Simulation summary

According to PBE+rVV10L, NbSnS3Se (space group P3m1) (remark: doubtful: it includes the strain energy of another functional's geometry) has a formation energy of -0.7 eV/atom.
According to PET-OMat-S (machine-learned potential), CoCu (space group P-6m2) has a formation energy of 0.2 eV/atom.
At the DFT (LDA) level, Hf2RuNiSi2 (space group R-3m) shows a formation energy of -0.4 eV/atom.
According to DFT (LDA), Ta3VO8 (space group P2/m) (remark: doubtful: it includes the strain energy of another functional's geometry) has a formation energy of -2.9 eV/atom.
At the AM05 level, Li3Cu2SbO6 (space group C2/m) shows a formation energy of -1.3 eV/atom.
At the vdW-DF level, Li2TaNbO6 (space group R-3) shows a formation energy of -2.9 eV/atom.
At the optB86b-vdW level, CeNi4Pb (space group Cmmm) (remark: doubtful: it includes the strain energy of another functional's geometry) shows a formation energy of -0.2 eV/atom.
At the WC level, La2ScAlO6 (space group P4/mmm) (remark: doubtful: it includes the strain energy of another functional's geometry) shows a formation energy of -3.4 eV/atom.